Calculated properties

In<sub>4</sub>P<sub>3</sub>Sb (I-42m, No. 121), neutral P-site vacancy (site 2 of 2), 32-atom supercell, referenced to the pure elements | PBE+D3(BJ) (remark: doubtful: it includes the strain energy of another functional's geometry) | energy of formation 2.02 eV